Calculated properties

optB88-vdW//r2SCAN+rVV10 run on clean (100)-oriented TiN surface, reaction [C4H9S]* + Mo(cht)(CO)3 → [C4H9S]Mo(cht)(CO)2* + CO (Mo(cht)(CO)3 = tricarbonyl(cycloheptatriene)molybdenum) at a full inhibitor layer of butanethiol (bound by BuSH → C4H9S* + ½ H2; 5.6 per nm²), less one molecule per cell,, 1.78 nm² surface unit cell (remark: not checked against measurements; a higher saddle may lie on the way; from a constrained structure, not a true saddle; the reference layer relaxed to a lower form; the true top may be higher) finished: apparent activation energy relative to the separated reactants = 2.36 eV, Ea from the adsorbed state = 3.09 eV
HSE06-D3(BJ)//r2SCAN+rVV10 run on AlF3 (bulk) (space group R-3c), etch reaction AlF3(s) + 3 NH3(g) → Al(NH2)3(g) + 3 HF(g) (remark: only r2SCAN+rVV10 has a lab check's verdict) finished: overall reaction energy per atom removed = 6.00 eV
HISS run on Si, palladium substitutional, total magnetic moment 0 μB for q = 0 and 1 μB for q = -1 (remark: the spin is unsure; this method missed its lab check) finished: trap level Et − Ev (-1/0) = 1.04 eV, trap depth Ec − Et (-1/0) = 0.39 eV; vs observed: Si (Fd-3m): defect level above the valence band = 0.34 eV (for Pd, acceptor, atomic configuration uncertain, Hall effect or DLTS), defect level below the conduction band = 0.23 eV (for Pd, acceptor, -/0)
scalar-relativistic MP2 run on an isolated pair of neutral Na and Mn atoms, lowest electronic state found, spin-unrestricted (remark: unlike r2SCAN's) finished: 2M_S at R = 0.3 Å = 0.00, 2M_S at R = 2 Å = 6, 2M_S at R = 2.2 Å = 6, 2M_S at R = 2.4 Å = 6
a collision-limit estimate on ωB97M-V//PBE0-D3(BJ) run on gas-phase reaction ZnMe(nBu) → ZnMe + nBu (remark: not checked against measurements) finished: log10 of an upper bound on the high-pressure rate constant in s⁻¹ at 200 °C = -13.1, log10 of an upper bound on the high-pressure rate constant in s⁻¹ at 300 °C = -7.6, log10 of an upper bound on the high-pressure rate constant in s⁻¹ at 400 °C = -3.7
HSE06 run on interstitial Pd inside the layer in free-standing monolayer 2H-MoS2 (remark: the same atoms are lower as another defect; not checked against measurements) finished: binding energy of the free neutral atom to the sheet (positive if bound) = -3.87 eV
HSE06 ΔSCF on r2SCAN+rVV10 geometries run on Ge(100)-(2×1) with one OH and one H coadsorbed on each dimer in a non-alternating arrangement along the row, surface O atom (bonded to Ge, and to Si of the adsorbate; level with the adsorbate-free surface's top heavy atom) beside the adsorbed product of the step O-H* + SiH3(NiPr2) → O-SiH3* + HNiPr2, surface coverage 0.78 nm⁻² (remark: its lab check passed, but had no case like this; the product may have lower forms) finished: EB(O 1s) (adsorbate-free surface E_vac = 0, calibrated to one experimental line) = 535.53 eV
r2SCAN ΔSCF run on amorphous In-Ga-Zn oxide (In:Ga:Zn = 1:1:2), Ga atom (neighbours O at 1.81, 1.82, 1.85 and 1.89 Å; nearest metal Zn at 2.84 Å), defect-free, quenched sample 2 (remark: not checked against measurements; a learned potential made the glass) finished: ΔEB(Ga 2p) with respect to the pristine-film Ga average = 0.10 eV
LC-ωPBE-D3(BJ)/SMD//B3LYP-D4 with no outer waters run on substitution equilibrium [Si(C6H4O2)2(OH)2]²⁻ + C6H6O2 ⇄ [Si(C6H4O2)3]²⁻ + 2 H2O in aqueous medium, ligand, in any protonation state: catecholate (remark: not checked against measurements, and ωB97M-V/SMD's mean absolute error on binding constants is 8.1 log units) finished: common logarithm of the reaction equilibrium constant at 25 °C = 9.8
ωB97X-D3(BJ) run on gaseous Ga(C2H5)2(HCOO) finished: dipole moment μ = 0.35 D
r2SCAN-D4//ωB97X-D3(BJ) run on gas-phase dissociative ionization e⁻ + 4-ClC6H4NH2 → C6H4Cl⁺ (SMILES Clc1cc[c]cc1) + NH2 + 2 e⁻, parent molecule: 4-chloroaniline finished: 0 K thermochemical threshold energy = 12.73 eV
ωB97X-D3(BJ) run on reactant complex of the gas-phase abstraction CuCl + CH3 → Cu + CH3Cl, spin multiplicity 2 finished: entropy minus the summed entropies of the isolated reactants, all at 1 bar and 298 K = -115.3 J/(mol K), internuclear distance R(Cu–C) of the additional bond between the two reactant fragments = 1.91 Å, Cu-C MBO (additional reactant–reactant bond) = 0.96, Hirshfeld group charge Q of the atoms originating from the first reactant = 0.11 e, integrated spin density on the atoms of reactant 1 = 0.64
HISS + transition-state theory with r2SCAN prefactors run on a-In-Ga-Zn-O (In:Ga:Zn = 2:1:2) containing an H_i defect, 161-atom supercell, sample 7 (remark: a learned potential made the glass; the activation energy is too high, to judge by measurements) finished: activation energy of the defect diffusion coefficient, charge +1, 100–400 °C = 1.55 eV, log₁₀(D₀ / cm² s⁻¹) for charge state +1, 100–400 °C = -0.7
HSE06 ΔSCF on r2SCAN+rVV10 geometries run on amorphous Al2O3 with 7.2 OH groups/nm², Cl atom (bonded to Si; accepting an H bond from O; one of 2 alike) of intact adsorbed Si(nPr)Cl3, surface coverage 0.90 nm⁻² (remark: not checked against measurements; one small patch, and a learned potential made the glass; the surface is metastable, as it has a lower form; at best metastable, as a reacted form is lower; a bond of the surface opens) finished: core-level Cl 2p3/2 binding-energy shift (relative to Cl bonded to Si in gaseous Si(nPr)Cl3) = -2.64 eV
scalar-relativistic LDA run on free pair of neutral sulfur and tin atoms, lowest electronic state found, classical scattering, repulsive part of the potential, vs. center-of-mass energy (remark: not checked against measurements) finished: cross section for momentum transfer at an energy of 100 eV = 4.07 Å², cross section for momentum transfer at an energy of 300 eV = 2.46 Å², cross section for momentum transfer at an energy of 1000 eV = 1.30 Å², cross section for momentum transfer at an energy of 3000 eV = 0.628 Å²
PBEsol run on interlayer of chlorine (7 atoms/nm²) sandwiched between two (0001) surfaces of C40-type VSi2, sequence from the lowest layer up, close-packed atomic rows parallel to each other (remark: the same calculation in r2SCAN missed its lab check; an idealized interface) finished: work of separation W_sep at the weakest plane = 0.46 J/m2